First-principles data

With r2SCAN meta-GGA, we obtain for In2AlGaSbAs3 (#8) a volume of 27.0 Å³ per atom.
With DFT-LDA, we obtain for MgZnGeSiP4 (I-4) a volume of 19.8 Å³ per atom.
With DFT (PBEsol), we obtain for ZrVW2 (P4/mmm) a volume of 16.2 Å³ per atom.
With r2SCANh, we obtain for InGa2PAs2 (#119) a volume of 23.5 Å³ per atom.